First-principles data

baddeleyite (ZrO$_{2}$), nearest-neighbor $\mathrm{F_{O}}$–$\mathrm{Ti_{Zr}}$ pair, charge -1, spin 1, on the O site with 3 Zr at a mean 2.09 Å, about C1 symmetry, nucleus: Zr with 7 O at 2.09 to 2.27 Å, 3.28 Å from the atom with the most spin
functional: PBEsol on HSE06 geometries
remark: not checked against measurements
quadrupolar coupling constant of ⁹¹Zr: 12.8 MHz

ordered Hf$_{0.5}$Zr$_{0.5}$O$_{2}$ (space group Pc), nearest-neighbor $\mathrm{Sc_{Hf}}$–$\mathrm{Y_{Hf}}$ pair, polar orthorhombic phase, Hf and Zr in alternate (001) planes, charge -1, spin 1/2, about C1 symmetry, nucleus: Zr with 7 O at 2.04 to 2.24 Å, 2.14 Å from the atom with the most spin
functional: HSE06
remark: this charge is never the stable one
quadrupolar coupling constant of ⁹¹Zr: 17.8 MHz
asymmetry parameter η: 0.40
spin-up minus spin-down electron count in the atom's Voronoi cell: -0.010 electrons
net s-electron spin within the atom's projector augmented-wave sphere: -0.001 electrons
atomic d spin population ρ$_{d}$ (PAW sphere): -0.008 electrons